First-principles data

With r2SCAN+rVV10 on rescaled rev-vdW-DF2 geometries, we obtain for Cu(111) with one Cu atom 2.1 Å below the surface replaced by Ge (remark: the same calculation in rev-vdW-DF2 missed its lab check on pure metals) a reaction energy ΔE for host + Ge(s) → Ge-substituted host + Cu(s) of 0.08 eV and a ΔE_seg (this site minus the equivalent site at 4.1 Å depth) of 0.09 eV.
Calculations on the polar Pca2₁ phase of Hf0.5Zr0.5O2 with 6.25 cat.% Sn (stress-free, one Hf15Zr15Sn2O64 SQS, homogeneous ferroelectric reversal, oxygen shifting across the cation planes via the Pbcm phase) with r2SCAN+rVV10 yield an average anion displacement relative to the cations of 0.706 Å and a path-averaged Z* per anion of -2.04 e.
Calculations on the fourth transition state in the aqueous cleavage of the Si-N bond of Si(NH2)3-NHSi(CH3)3 (a cluster model of SiCN) by H3PO4 (3 further explicit waters, etchant at 1 mol/L, associative path; at this point: H transfer) with B3LYP-D4/C-PCM yield a Si–N distance to the leaving group of 1.793 Å and an imaginary frequency magnitude of 928 cm⁻¹.
With r2SCAN+rVV10, we obtain for GaCl3 on clean Ir(111) (not dissociated, surface concentration 0.98E14 cm-2) (remark: at best metastable, as a reacted form is lower in r2SCAN+rVV10) a Q_Bader(adsorbate), net of -0.20 e and a ΔWF on adsorption of 0.38 eV.
Calculations on an O atom (bonded to 1 In, 1 Ga and 1 Zn; 3.14 Å from the defect) at interstitial H (charge -1; as H on metal; nearest metals In at 1.9 Å, In at 2.0 Å, Zn at 3.3 Å, Zn at 3.3 Å and Ga at 3.3 Å) in InGaZnO4 with an amorphous structure with DFT (r2SCAN) (remark: such values missed their lab check; a learned potential made the glass; usually not the lowest form at this charge) yield a nuclear quadrupole coupling constant C_Q of ¹⁷O of 4.57 MHz and a η_Q of 0.77.
With ωB97X-D3(BJ), we obtain for gaseous SnF2(OH)⁻ (singlet, anion of: difluoro(hydroxo)tin) a centre-to-ligand Sn–F distance of 2.015 Å, a d(Sn–O) of 2.033 Å, an angle F-Sn-F of 92 deg and a θ_F-Sn-O of 95 deg.
With transition-state theory on r2SCAN+rVV10, we obtain for the reaction BuNH2 → C4H10N* + H* (by N-H scission, opening one of the surface's Si-O bonds; BuNH2 = butylamine) on methylated amorphous SiO2 with 2.8 Si-CH3/nm² and 1.4 OH/nm² (model of SiOCH) (in-plane cell area 1.45 nm², pressure of the gas 10 Pa) (remark: this method missed its lab check on sticking probabilities; a lower path may exist; one patch of a glass that a learned potential made; the product can fall back, so it assumes a further step that takes 1 s; the slab may have a lower form; with estimated vibrations) a log10 of the net rate per site in s⁻¹ at 150 °C, ignoring competing reactions of -9.2, a log10 of the net rate per site in s⁻¹ at 250 °C, ignoring competing reactions of -10.0, a log10 of the net rate per site in s⁻¹ at 350 °C, ignoring competing reactions of -10.7 and a log10 of the net rate per site in s⁻¹ at 450 °C, ignoring competing reactions of -11.2.
Calculations on interstitial carbon in sapphire (Al2O3) (M_tot = 1 μ_B at q = +1, M_tot = 0 μ_B at q = 0, metastable state at q = 0) with hybrid DFT (HSE06) (remark: one charge is never the lowest (negative U); one vibration describes it poorly; such barriers missed their lab check, and real ones can be far lower) yield a classical e⁻ capture barrier (CCD curve crossing, q_initial = +1) of 0.34 eV, a Marcus barrier height for electron trapping at the defect with charge +1 of 0.14 eV, a classical hole trapping barrier from configuration-coordinate potential energy curves, defect charge 0 before capture of 2.14 eV and a Marcus hole-capture barrier, q = 0 of 0.28 eV.
With DFT (PBEsol), we obtain for phosphorus at the rhodium position in orthorhombic RhSi (Pnma) (remark: not checked against measurements) a ΔE_f relative to the most stable P site (Rh-rich limit set by E_f = 0 for a native defect) of 6.40 eV, a ΔE_f relative to the most stable P site (Si-rich limit set by E_f = 0 for a native defect) of 0.37 eV and a formation energy relative to the most stable P site, at the midpoint of the chemical potential range of 3.38 eV.
Calculations on the gas-phase protolysis Co(tmeda)Cl2 + HI → Co(tmeda)ClI + HCl (tmeda: tetramethylethylenediamine) with transition-state theory with Eckart tunneling on ωB97M-V//ωB97X-D3(BJ) (remark: this method missed its lab check on rates) yield a log₁₀ reaction probability per collision (100 °C, high-pressure limit) of -5.6, a log₁₀ reaction probability per collision (200 °C, high-pressure limit) of -5.4, a log₁₀ reaction probability per collision (300 °C, high-pressure limit) of -5.2 and a log₁₀ reaction probability per collision (400 °C, high-pressure limit) of -5.1.
With HSE06 on r2SCAN geometries, we obtain for an O atom (bonded to 1 In and 3 Zn at 1.90 to 2.24 Å) in amorphous oxide with a metal composition of In:Ga:Zn = 1:1:2 (quenched sample no. 4, free of defects) (remark: such values missed their lab check; a learned potential made the glass) a nuclear quadrupole coupling constant C_Q of ¹⁷O of 3.45 MHz.
Calculations on Mg-doped monoclinic Hf0.5Zr0.5O2 (P21/c) with Mg on 3.12% of cation sites and charge-compensating vacancies on 1.56% of O sites (fully relaxed Zr16Hf15MgO63 supercell, one special quasi-random structure) with DFT (PBEsol) (remark: not checked against measurements) yield a mean optical dielectric constant of 5.05.